compound; symmetry; case; method; mean nearest-neighbour (NN) spacing [Å]; separation of the film's two opposite outermost atomic planes [Å]; shortest nearest-neighbor distance [Å]
Ca2AgCu2(010) surface; No. 15; 11.1 Å slab; r2SCAN; 2.667; 9.624; 2.392